Simulation summary

gas-phase ion-pair formation e⁻ + Sc(OMe)2 → Sc(OMe)⁺ + OCH3⁻ + e⁻ | CCSD(T)//ωB97X-D3(BJ) (remark: not checked against measurements) | thermochemical threshold energy at 0 K 9.64 eV
As dangling bond (backed by one As, one Ga and one In) with added Cl near the interface of Al2O3 on As-terminated In0.5Ga0.5As(001), 0.9 Å into the In0.5Ga0.5As from interface 1, the upper As-terminated (001) face of In0.5Ga0.5As against Al2O3 | r2SCAN meta-GGA (remark: one site in one model; the site was built around H, so may be tight; a lower structure may be missing; the passivant doesn't stay bonded at the defect; the defect moves or rebonds away from this site; not checked against measurements) | passivation reaction energy (negative if exothermic) exchanging atoms with Cl2 molecules (Fermi level at mid-gap of In0.5Ga0.5As) -1.93 eV | passivation reaction energy (negative if exothermic) from HCl, releasing 1/2 H2 (Fermi level at mid-gap of In0.5Ga0.5As) -0.96 eV
a-InGaZnO4 model prepared by cooling at 3 K/ps, O atom (bonded to 2 In and 1 Ga; to 2 In, 1 Ga and 1 Zn without the defect; 2.75 Å from the defect) at interstitial H (charge -1; as H on metal; nearest metals Zn at 1.6 Å, Zn at 1.8 Å, Ga at 2.8 Å, Ga at 3.0 Å and In at 3.1 Å) | HSE06 on r²SCAN geometries (remark: such values missed their lab check; a learned potential made the glass; usually not the lowest form at this charge) | quadrupole coupling C_Q of ¹⁷O 4.72 MHz
+2 charge state of a peroxide created by self-trapping of holes in a-In-Zn-O (In-to-Zn ratio of 1 to 3), on atoms within a few Å of an O site at the top of the valence band, originally bonded to Zn at 1.93 Å, Zn at 2.03 Å, In at 2.09 Å, Fermi level at the conduction band minimum, against the perfect film | r2SCAN meta-GGA (remark: a learned potential made the glass; not checked against measurements, and a related check on crystals missed; one site in one model) | formation energy (charge +2) 1.23 eV
gas-phase dissociation Sn(iPr)(NMe2)2⁻ → Sn(iPr)(NMe2) + NMe2⁻ | ωB97M-V//ωB97X-D3(BJ) (remark: not checked against measurements) | dissociation energy at 0 K 2.66 eV
bare TiN(100), reaction [C4H9O3P]H* + Hf(NMe2)4 → [C4H9O3P]Hf(NMe2)3* + HNMe2 (Hf(NMe2)4 = tetrakis(dimethylamido)hafnium) at a full inhibitor layer of butylphosphonic acid (bound by BuPO3H2 → PC4H10O3* + ½ H2; 5.6 per nm²), 1.78 nm² cell | rev-vdW-DF2//r²SCAN+rVV10 (remark: not checked against measurements; from a constrained structure, not a true saddle; its electronic state is in doubt) | activation barrier (from the adsorbed state) 7.05 eV
O2 on Se's site in free-standing monolayer InSe | rev-vdW-DF2 (remark: one charge is never the lowest in HSE06 (negative U); such values missed their lab check) | transition level above valence band (0/-1) 2.21 eV | transition level below conduction band (0/-1) -0.75 eV | transition level relative to the vacuum level (0/-1) -3.95 eV | transition level above valence band (-1/-2) 1.91 eV | transition level below conduction band (-1/-2) -0.45 eV | transition level relative to the vacuum level (-1/-2) -4.25 eV
monoclinic (P21/c) ZrO2 with Sr on 3.12% of the cation sites and compensating vacancies on 1.56% of the O sites, clamped to the polar phase's (001) plane at -2% biaxial strain, in its own lowest orientation, one quasi-random Zr31SrO63 cell | DFT (PBEsol) (remark: not checked against measurements) | shortest edge of the pseudocubic cell 4.954 Å | middle edge of the pseudocubic cell 5.161 Å | longest edge of the pseudocubic cell 5.381 Å
amorphous-like RuO2 layer on Ru(0001) with 3.8 surface OH per nm² (modelling Ru's native oxide), reaction Hf(NMe2)4 → C8H23HfN4* + H* (by C-H scission; Hf(NMe2)4 = tetrakis(dimethylamido)hafnium) at a full inhibitor layer of (dimethylamino)trimethylsilane (bound by SiMe3(NMe2) + H* → SiC3H9* + C2H7N; 2.5 per nm²), 1.57 nm² cell, gas at 10 Pa | transition-state theory on rev-vdW-DF2//r²SCAN+rVV10 (remark: not checked against measurements; its electronic state is in doubt; one patch of a glass that a learned potential made; with estimated vibrations) | log10 of the rate constant of the reaction from the adsorbed state in s⁻¹ (250 °C) -4.8
gaseous PtOCl2, name: dichlorooxoplatinum | ωB97X-D3(BJ) (remark: a ground state's spin is unsure) | Hirshfeld charge on the Pt atom 0.56 e | Hirshfeld charge on the O atom -0.12 e | Hirshfeld charge on each Cl atom -0.22 e | Hirshfeld spin population on the Pt atom 0.82 | Hirshfeld spin population on the O atom 0.98 | Hirshfeld spin population on each Cl atom 0.10
cyclo[CH(SiH3)CHCHCHCH] ring adsorbed on Si-terminated IrSi(011) (b < a < c setting) | detailed balance with unit sticking on optB88-vdW//rev-vdW-DF2 (remark: the same calculation in rev-vdW-DF2 missed its lab check on binding energies; some starts fell apart, so it may be short-lived) | log10 of the desorption rate constant in s⁻¹ (200 °C) 2.7 | log10 of the desorption rate constant in s⁻¹ (300 °C) 5.5 | log10 of the desorption rate constant in s⁻¹ (400 °C) 7.4
ruthenium (10-11) surface with adsorbed CHC, 0.93 nm² cell | rev-vdW-DF2 (remark: a forced packing, past saturation) | work function (10.8 per nm²) 3.86 eV | mean Bader charge per adsorbate (10.8 per nm²) -0.52 e
bare C54-phase TiSi2(001), C atom (bonded to H and 2 C) of intact adsorbed hexafluoroacetylacetone (enol), coverage 0.64 per nm² | PBEsol ΔSCF on r²SCAN+rVV10 geometries (remark: its lab check passed, but had no case like this; the thin slab distorts; the surface is metastable, as it has a lower form) | core-level C 1s binding energy (from the Fermi level, calibrated to one measured line) 284.68 eV
O-site Cl dopant in amorphous InGaZnO (In/Ga/Zn = 10/1/1), charge +1, as a chloride ion, with Cl bonded to Zn at 2.39 Å, In at 2.49 Å, In at 2.66 Å | r2SCAN meta-GGA (remark: a learned potential made the glass) | highest harmonic wavenumber of the defect's atoms, with the host held 301 cm-1 | Bader charge of that Cl -0.66 e
monoclinic Ga2O3, C in an interstitial position, net spin 0 μB at charge 0 and 1 μB at charge -1, in a metastable form at charge 0 | HISS (remark: a lower electronic state was found; one vibration describes it poorly; the host also self-traps holes; such barriers missed their lab check, and real ones can be far lower) | classical capture barrier from the configuration-coordinate curves (hole capture at charge -1) 2.31 eV
wz-AlN with a cation-site La concentration of 4.17%, stress-free, one quasi-random Al46La2N48 cell | r²SCAN+rVV10 (remark: this method missed its lab check) | electromechanical coupling kt² 6.9 %